{"compound": "Y3Pd7Au2", "space_group": "Cmmm", "method": "r2SCAN+rVV10", "energy of formation [eV/atom]": -0.89}